Simulation summary

[MACE-MPA-0 (machine-learned potential)] Hf₂Ni₂SiGe (space group P-4m2, tetragonal): formation energy referenced to the F-43m phases of HfNiSi and HfNiGe = 1.617 meV/atom